Computed values

isolated slab with 6 metal-atom layers built from bulk P21/c ZrO2 in the (100) orientation, 1×2 in-plane supercell, unpassivated by r2SCAN+rVV10 (remark: not checked against measurements) => vertical distance from cation layer 1 to cation layer 2, counted from the surface and averaged over the upper and lower faces 2.214 angstrom, vertical distance from cation layer 2 to cation layer 3, counted from the surface and averaged over the upper and lower faces 2.808 angstrom, vertical distance from cation layer 3 to cation layer 4, counted from the surface and averaged over the upper and lower faces 2.255 angstrom
a free-standing (001) film of 6 cation layers cut from polar orthorhombic (Pca21) Hf0.5Zr0.5O2, polar axis c, Hf and Zr in alternate planes, with 2 H2O taken up on each face per 26 Å² cell, faces named by its polarization as cut by r2SCAN+rVV10 (remark: not checked against measurements; the film left that phase as it relaxed, and what it became depends on the search) => distance between cation planes 1 and 2, counting from the positively polarised side 2.315 angstrom, distance between cation planes 2 and 3, counting from the positively polarised side 2.830 angstrom, distance between cation planes 3 and 4, counting from the positively polarised side 2.307 angstrom, distance between cation planes 4 and 5, counting from the positively polarised side 2.831 angstrom, distance between cation planes 5 and 6, counting from the positively polarised side 2.315 angstrom
a free-standing (010) film of 6 cation layers cut from monoclinic (P21/c) HfO2, with 3 H2O taken up on each face per 26 Å² cell by r2SCAN+rVV10 (remark: not checked against measurements) => vertical distance from cation layer 1 to cation layer 2, counted from the surface and averaged over the upper and lower faces 2.597 angstrom, vertical distance from cation layer 2 to cation layer 3, counted from the surface and averaged over the upper and lower faces 2.593 angstrom, vertical distance from cation layer 3 to cation layer 4, counted from the surface and averaged over the upper and lower faces 2.592 angstrom